Hg₂Cd₂ZnTe₅ (I4̄m2, No. 119), interstitial selenium by r2SCAN+rVV10 -> binding energy of an extra selenium atom to the host lattice -0.88 eV, change in cell volume induced by one extra selenium atom 21.4 Å3, M_tot(host cell + one Se atom) − M_tot(host cell) 0.00 μB
AlZr₄N₃ (P6₃/mmc, No. 194), interstitial selenium by DFT-r2SCAN (remark: with the framework broken) -> binding energy of an extra selenium atom to the host lattice -0.48 eV
Ta₂NbC₂ (C2/c, No. 15), interstitial selenium by DFT-r2SCAN -> binding energy of an extra selenium atom to the host lattice -2.22 eV, change in cell volume induced by one extra selenium atom 18.8 Å3, M_tot(host cell + one Se atom) − M_tot(host cell) 0.00 μB
Mg₂Cd₂TeSe₃ (C2, No. 5), selenium interstitial by r2SCAN+rVV10 -> binding energy of an extra selenium atom to the host lattice -1.02 eV, change in cell volume induced by one extra selenium atom 21.4 Å3, M_tot(host cell + one Se atom) − M_tot(host cell) 0.00 μB